GGA-PBEsol run on ordered Mg0.5Zn0.5GeO3 [R3, rhombohedral] finished: electron band mass = 0.28 m_0
GGA-PBEsol run on marcasite-type RuP2 finished: electron band mass = 0.66 m_0
GGA-PBEsol run on Cd2SnGeO6 [R3] finished: electron band mass = 0.16 m_0
LDA run on ordered AlSe0.5S0.5 [R3m, rhombohedral], at 4.5 GPa finished: electron band mass = 0.36 m_0